DFT results

| Compound | Symmetry | Case | Functional | Remark | Q with thermal equilibrium vacancies [eV] | Extrinsic diffusion activation energy (fixed vacancy concentration) [eV] |
|---|---|---|---|---|---|---|
| Os | P63/mmc | Sn migration by the vacancy mechanism, on Os's site, paired with a vacancy of Os | r2SCAN | this method missed its lab check on differences between solutes | 5.83 | 2.56 |